Computed values

TiCo2Hg [Fm-3m] was studied in PET-OMat-S (machine-learned potential), where its volume per atom equals 14.0 Å³/atom.

Al₄Ga₄N₇Sb [Pm] was studied in PBEsol, where its volume per atom equals 12.9 Å³/atom.